monoclinic Au2AgPd2Zn2 (C2/m) | DFT (r2SCAN) | mean distance d_avg of the 13 nearest atoms from the Pd site: 2.843 Å